triclinic Be₂LiCsI₃Cl₃ (P1, triclinic)
functional: r2SCAN, static, by perturbation theory
powder's static d: 1.63 pm/V
static d for like polarisations in the best direction: 3.20 pm/V

orthorhombic AlSbTeS₂ (Cmc2₁, orthorhombic)
functional: r2SCAN, static, by perturbation theory
powder's static d: 13.37 pm/V
largest static d for like polarisations: 19.93 pm/V

monoclinic Al₂Mg₄Te₇ (Cc, monoclinic)
functional: r2SCAN, static, by perturbation theory
powder's static d: 9.17 pm/V
static d for like polarisations in the best direction: 18.64 pm/V

monoclinic GeNb₉O₉Br₂₀F (Cm, monoclinic)
functional: r2SCAN, static, by perturbation theory
powder's static d: 44.34 pm/V
largest static d for like polarisations: 101.62 pm/V